Calculated properties

At the r²SCAN level, tetragonal Ti8FeAu3 (P4/mmm) shows a bare Drude plasma energy of 3.16 eV, a smallest eigenvalue of the unscreened plasma frequency tensor of 2.11 eV, an energy of the lowest plasmon mode of 13.11 eV, a percentage of solar radiation absorbed by an opaque slab of 40 %, a daylight transmittance of a 10 nm film of 16 % and a width of the hyperbolic region of 0.00 eV.
According to r²SCAN, 119Sn Mössbauer spectroscopy of monoclinic Sr3Ga2Sn4 (C2/m) has an average Mössbauer isomer shift (IS) referenced to CaSnO3 or SnO2 of 2.04 mm/s.
According to r²SCAN, rhombohedral K4Pa3NpN8 (R-3m) has a per-atom electron population of the occupied K(3p) states of 6.0, a DOS-weighted average of E − E_VBM over occupied K 3p states of -14.81 eV, a per-atom electron population of the occupied Pa(6d) states of 1.9, a DOS-weighted average of E − E_VBM over occupied Pa 6d states of -3.08 eV, a per-atom electron population of the occupied Pa(5f) states of 1.6 and a DOS-weighted average of E − E_VBM over occupied Pa 5f states of -1.89 eV.
At the r²SCAN level, tetragonal Hf2ZnIn (I4/mmm) shows an ω_p of 4.57 eV, a root mean square (RMS) electron velocity on the Fermi surface of 4.71 ×10⁵ m/s, an interconnect figure of merit ρλ of 11.9 ×10⁻¹⁶ Ω m², an ω_p,min of 3.55 eV, a largest principal plasma frequency of 5.00 eV and a resistivity × MFP along the best axis of 9.87 ×10⁻¹⁶ Ω m².